Simulation summary

| Compound | Space group | Theory | Magnetisation μ0M [T] | Spin polarization P at the Fermi energy [%] |
|---|---|---|---|---|
| Co₂TaTi₃ | No. 123 | DFT (r2SCAN) | 0.21 | 10 |
| Au₂S₂Sc₇ | No. 44 | DFT (r2SCAN) | 0.13 | 31 |